compound	symmetry	case	functional	remark	result
Co5RuNi6Cu3	P31m	-	DFT (PBEsol)	-	density 9.665 g/cc; avg. NN distance r_NN 2.451 Å; unit cell dimension a 4.298 Å; lattice parameter c 10.08 Å; mean Co–neighbor distance (12 nearest neighbors) 2.465 Å; mean Ru–neighbor distance (12 nearest neighbors) 2.479 Å
TiNbCSn	P6̄m2	neutral missing Sn atom (next to 6 Sn and 6 Ti), 32-atom supercell, referenced to the pure elements	DFT (PBEsol)	doubtful	E_f 2.04 eV
CaAgAsO₄	I4̄	neutral Ag-on-As antisite, 28-site supercell	GW (G₀W₀@r2SCAN)	doubtful	theoretical width of the largest electronic gap close to E_F 1.614 eV
Pb₇S₃Se₄(1 0 0) surface	C2/m	film 8.6 angstroms in thickness	DFT (PBEsol)	-	VBM depth below vacuum 4.48 eV